Calculated properties

Within DFT-PBEsol, tetragonal potassium titanium fluoride K3TiF7 (space group P4/mbm) is found to have a formation energy of -3.3 eV per atom.